crystal	system	method	remark	¹⁷O QCC (C_Q) [MHz]	asymmetry parameter η of the electric field gradient tensor
amorphous InGaZnO4 with a low mass density of 4.75 g cm⁻³	O atom (bonded to 2 In and 1 Ga; 3.32 Å from the defect) at an O vacancy holding one H (charge -1; as H on metal; the missing O was bonded to 3 In; nearest metals In at 2.0 Å, In at 2.2 Å, In at 2.3 Å, Ga at 3.2 Å and Zn at 3.6 Å)	r2SCAN meta-GGA	such values missed their lab check; a learned potential made the glass; it may ionize in a larger cell; metals trap two of the electrons, and in HSE06 such forms are almost never as stable as charge +1	5.57	0.52